DFT (r2SCAN) gives a Cl_i-Bi_Si pair in diamond cubic elemental silicon in Fd-3m (spin-polarized, total moment 1 μB at charge state +1 and 0 μB at charge state 0) (remark: it has rearranged away from the named sites; one charge is never the lowest (negative U); the pair isn't bound at some charges; such energies were too low in their lab check) a vertical photoluminescence energy for electron capture at charge +1 of 0.44 eV, a vertical absorption energy for exciting an electron from the defect at charge 0 to the conduction band of 0.66 eV, a vertical PL energy, valence band hole captured by the defect at q = 0 of 0.12 eV and a vertical photoionization energy for hole emission from charge state +1 of 0.33 eV. hybrid DFT (HSE06) predicts that Li on Zn's site next to N on O's site in InGaZnO4 in P2/m (with its cations ordered, on the O site with 2 Ga + 2 Zn neighbours at a mean 2.03 Å, net spin 2 μB at charge +2 and 1 μB at charge +1, in a metastable form at charge +2) (remark: one charge is never the lowest (negative U); such energies were too low in their lab check) has a vertical photoluminescence energy for electron capture at charge +2 of 0.59 eV and a vertical photoionization energy for hole emission from charge state +2 of 2.43 eV. DFT (r2SCAN) gives a vacancy of O next to a vacancy of O in monoclinic HfO2 in P21/c (on the O site with 4 Hf neighbours at a mean 2.20 Å and the O site with 3 Hf neighbours at a mean 2.08 Å, net spin 1 μB at charge +1 and 0 μB at charge 0) (remark: such energies were too low in their lab check) a vertical photoluminescence energy for electron capture at charge +1 of 0.48 eV and a vertical absorption energy for exciting an electron from the defect at charge 0 to the conduction band of 1.93 eV. HISS gives a Si_N-Al_Si pair in β-trisilicon tetranitride (3-coordinate N site, mean N–Si bond length 1.74 Å, spin-only moments 1 μB (charge -1) and 0 μB (charge -2)) (remark: one charge is never the lowest (negative U); the pair isn't bound at some charges; such values missed their lab check) a vertical photoluminescence energy for electron capture at charge -1 of 1.43 eV, a vertical absorption energy for exciting an electron from the defect at charge -2 to the conduction band of 3.60 eV, a vertical PL energy, valence band hole captured by the defect at q = -2 of 3.02 eV and a vertical photoionization energy for hole emission from charge state -1 of 5.19 eV.